Simulation summary

RbSnBr2Cl in Pnma; HSE06; theoretical bandgap energy 3.63 eV
Ca2P2Se6 in P21/c, No. 14; r2SCAN+rVV10; calculated density 4.02 g/cc; E_coh per atom 3.80 eV atom⁻¹
Cu on Rh(100), at 400 K and 0.03 ML/s; PBE barriers and bonds in kinetic Monte Carlo; log₁₀ of the island number density in cm⁻² 12.08; uncovered seed fraction at 1 ML 7.64 %
CaHgO2 in P63/mmc, No. 194; r2SCAN+rVV10; net spin moment 0.00 Bohr magnetons per atom
ScZrCH in P3m1, No. 156; BEEF-vdW; net spin moment 0.19 Bohr magnetons per atom
ClLaTe in P4/nmm, No. 129; r2SCAN+rVV10; volume per atom 28.4 Å³/atom
ClINb in F-43m, No. 216; r2SCAN; formation enthalpy -0.96 eV atom⁻¹
magnesium-doped GaN containing 15 mol% AlN, with a dopant concentration of 10^16.2 cm⁻³, grown at 950 °C and anion share 1; HSE (33% exact exchange); acceptor depth 0.528 eV
Cu/Ni3/Co1/Ni1/Re1/Zn1 at +2% strain; Quantum ESPRESSO (ultrasoft); work function Φ 4.89 eV; ideal work of separation of the cap layer 5.24 J/m^2
Al3AuLa in I4mm, No. 107; PBE; volume per atom 21.1 Å³/atom
I6PbTh in P-31c, No. 163; r2SCAN+rVV10; calculated density 5.62 g/cc; E_hull (compound itself excluded from the hull) 39 meV atom⁻¹; E_coh per atom 3.38 eV atom⁻¹
SiTe6Zn4 in P-421m, No. 113; r2SCAN+rVV10; calculated density 5.47 g/cc; E_hull (compound itself excluded from the hull) 11 meV atom⁻¹; E_coh per atom 2.82 eV atom⁻¹
Si: silicon with 2 B and 1 Pt added, and 1 Si removed, in charge state −2, structure ac905d; our DFT code (PBEsol); total energy change from the initial state 0.68 eV
Heusler FeRu2Si, double counting: fixed, kelvin: 600; PBEsol+DMFT at 600 K with a fixed double counting; minimum of the magnetic-ion character at the VBM and at the CBM (DMFT, 0 if gapless or if the gap is set by a wide band) 0.0 %
CuMoSe2F in P-6m2; r2SCAN; net spin moment 0.00 Bohr magnetons per atom
As2F13HHg in P21/c, No. 14; r2SCAN; volume per atom 13.7 Å³/atom
10^20.46 cm⁻³ Be-doped GaAs from growth at 900 °C and anion share 0.53; VASP (PBEsol); log₁₀(p/cm⁻³) 20.46; log10 of the solid solubility limit in atoms/cm³ 20.80; μ − μ_sat -0.234 eV
Cs2Sn2O3 in I213, interstitial H; r2SCAN, against HSE06's band edges; donor CTL below the CB minimum 0.99 eV; acceptor level of interstitial hydrogen above the valence-band maximum 1.22 eV; deepest defect level measured from the nearest band edge 0.99 eV
Eu2BeSiF2 in R3m; HSE06; net spin moment 2.33 Bohr magnetons per atom
AsCuSiZr(001) surface in P4/nmm, No. 129; RPBE; RPBE ΔE_ads(*H) -0.40 eV; adsorption energy of CH3 calculated with the RPBE functional 0.47 eV; ΔE_H* − ΔE_CH3* from RPBE -0.86 eV
Ba2CuIO2 in C2/m, No. 12; PBE; calculated density 4.39 g/cc; E_hull (compound itself excluded from the hull) 13 meV atom⁻¹; E_coh per atom 4.43 eV atom⁻¹
Sr–O complex in Al6Ga30N36; VASP (HSE06 on PBE+U geometries); trap energy measured from the top of the valence band 0.6823 eV; log10(cp) -6.67 cm³/s; T_peak (DLTS) 317 K; Eem 2.39 eV
LaPdSi in I41md, No. 109; PBEsol; formation enthalpy -0.95 eV atom⁻¹
SiO2: α-quartz with 1 N, 2 Na and 2 H added, and 1 O removed, in charge state +1, structure 37e6e7; our DFT code (PBEsol); total energy change from the initial state 0.18 eV